DFT results

1. monoclinic Nb6C2O3N (Cm, no. 8): DFT (PBEsol) N(E) within ~0.4 eV of E_F 0.378 states/eV per atom, Voigt–Reuss–Hill shear modulus 132.3 GPa, E_Hill 340.9 GPa, maximum zone-centre phonon frequency ω_max of the modelled cell 711.5 cm^-1, energy of mixing ΔE_mix (reference states: Nb3CN2 and Nb3CO2, both in space group Amm2) -24.49 meV/atom, Poisson's ratio (Voigt–Reuss–Hill average) 0.288
2. tetragonal Ba-La-Eu compound Ba10LaEu (I4/mmm, no. 139): r2SCAN meta-GGA N(E) within ~0.4 eV of E_F 1.494 states/eV per atom, spin polarization around the Fermi energy 16.15 %, maximum local spin moment 7.269 μB